Calculated properties

compound, symmetry, system, functional, result
orthorhombic Ti3Sn, -, applied [100]–[010] shear of +1.12%, r²SCAN, average nearest-neighbor distance 2.819 Å; shortest bond length from Sn to its first coordination sphere 2.865 Å; longest center-to-vertex distance in the Sn coordination polyhedron 3.069 Å
CoRhCl6, No. 148, 6 GPa, LDA, magnetic moment per atom 0.38 μB/atom
BeAs2, No. 15, 12 GPa, TM, theoretical smallest valence-to-conduction band gap at the same k-point 0.387 eV
Tl2ZnF4, No. 139, (001) plane strained biaxially by +2%, HSE06, strain component in the direction normal to (001) -1.907 %